rVV10 predicts that a Pt-on-Fe substitution (next to 4 Al and 4 Fe) in D03-ordered triiron aluminide (4.17% Pt substitution) has a density of states within about 0.4 eV of the Fermi level of 0.961 states/eV per atom, a spin polarisation near the Fermi level of -23.46 %, a net spin moment of the cell of 45.42 μB and a largest spin moment on one atom of 2.443 μB.
GGA-PBEsol predicts that a neutral O vacancy (next to 1 Nb and 1 W) in VNbW₂O₁₀ (P4mm) (simulation box of 28 atoms) (remark: doubtful: the moment doesn't fit the electron count, so bands are partly filled on this k-mesh) has a density of states within about 0.4 eV of the Fermi level of 0.243 states/eV per atom, a spin polarisation near the Fermi level of 4.90 %, a net spin moment of the cell of 1.571 μB and a largest spin moment on one atom of 0.488 μB.
GGA-PBEsol gives USbAs (P4/nmm) a density of states within about 0.4 eV of the Fermi level of 2.044 states/eV per atom, a spin polarisation near the Fermi level of 69.47 % and a largest spin moment on one atom of 1.423 μB.
GGA-PBEsol gives Ga₈N₂AsP₃Sb₂ (C2) a volume of 19.3 Å³/atom.
r²SCAN+D3(BJ) gives a neutral Br vacancy in BaH₂O₇Br₂ (C2/c) (simulation box of 24 atoms) a net spin moment of the cell of 1 μB and a largest spin moment on one atom of 0.332 μB.
r²SCAN predicts that a Zr-on-Hf substitution in Hf₂Mo₃Si (P6₃/mmc) (8.33% Zr substitution) has a density of states within about 0.4 eV of the Fermi level of 0.678 states/eV per atom.
GGA-PBEsol gives a (112̄0) thin film of vanadium(II) oxide (~9 Å thick, outermost O replaced by Se) a work function of 4.17 eV.
r²SCAN gives a Fe-on-Ir substitution in ZnIrF₆ (R3̄) (1 of 4 replaced) a substitution energy of -3.37 eV.
PET-OMat-S (machine-learned potential) predicts that Sc₁₂SbAsSe₁₀ (C2/m) has a volume of 21.0 Å³/atom.
GGA-PBEsol predicts that BaNi₂Ga₂ (Cmcm) has a density of states within about 0.4 eV of the Fermi level of 0.644 states/eV per atom.
GGA-PBEsol predicts that a (110) slab of Rh₄NiIn₅ (P4/mmm) (4.4-Å-thick slab) has a work function of 4.56 eV.
HSE12 gives a (112̄0) slab of Ga₃N₂P (P3m1) (8.5-Å-thick slab) a calculated smallest direct gap of 1.554 eV.
r²SCAN gives a neutral La-on-Ca antisite in CaMgLa2 (P4mm) (32-atom cell) a mean outward shift of the defect site's first shell of neighbours of -0.068 Å and a largest shift of a host atom of 0.360 Å.
LAK gives a neutral Te vacancy (site 3 of 3) in Sn4SeTe3 (P2/c) (32-atom cell, from the pure elements) (remark: doubtful: it includes the strain energy of another functional's geometry) a formation energy of 0.47 eV.
r²SCAN predicts that neutral antisite Zn on the La sublattice in La₂ZnGe (Fm3̄m) (pure-element reservoirs, 32-atom supercell) has a formation energy of 1.24 eV.
r²SCAN predicts that Sc₈Ir₄ZnIn (C2/m) has a density of 7.937 g/cm³, a mean distance to the nearest neighbour of 2.728 Å, a lattice constant a of 14.96 Å, a lattice constant b of 4.628 Å, a lattice constant c of 8.040 Å and a β of the conventional cell of 100.3 °.